Simulation summary

HSE06 run on Ca₂Ni₃P₄ (space group P-4m2, tetragonal), neutral vacant Ni site (site 2 of 3), calculated in a cell of 36 atoms finished: electronic density of states near the Fermi level (within about 0.4 eV) = 0.351 states/eV per atom
MACE-MPA-0 (machine-learned potential) run on MgPrPtIn₃ (space group Pmma, orthorhombic) finished: Debye temperature ΘD from the average sound velocity = 215.3 K
HSE06 run on HfNb₃WC₅ (space group R3m, rhombohedral), Zr substitutional on W, 1 out of 4 finished: electronic density of states near the Fermi level (within about 0.4 eV) = 0.230 states/eV per atom
HISS run on Ti6In2O (space group Fm-3m), (111) surface, 19.1 Å film finished: calculated bandgap energy = 0.00 eV
LDA (VWN) run on ScZnIn₂, (001)-oriented film, t_film ≈ 7 Å, surface ∥ parent {0001}_hex, Hg replacing the outermost In finished: electronic density of states near the Fermi level (within about 0.2 eV) = 0.579 states/eV per atom
r²SCAN run on BaSr2S3 (space group Immm), Lu substituting for Sr, 1 in 10 finished: substitution energy = 1.18 eV
vdW-DF2 run on Pb₅SSe₃Te (space group I4mm, tetragonal), neutral H interstitial, 30-atom supercell, referenced to the pure elements (remark: doubtful: it includes the strain energy of another functional's geometry) finished: ΔEf = 2.19 eV
HSE06 run on La3GeS2 (space group P-3m1), (11-20) surface, 4.2 Å film finished: work function φ = 2.46 eV